Computed values

Crystal; Symmetry; Case; Theory; Result
rutile TiO2; P42/mnm; +4.5% uniaxial strain along [110], other dimensions held; MACE-MPA-0 (machine-learned potential); "E_strain 24.32 meV atom⁻¹; σ (uniaxial, tension positive) 14.95 GPa"
gahnite (zinc aluminate); -; biaxial ε∥ = -0.8%, (001) plane; PET-OMAD-S+D3(BJ) (machine-learned potential); "E_strain 1.059 meV atom⁻¹; average in-plane stress (tensile positive) -2.267 GPa"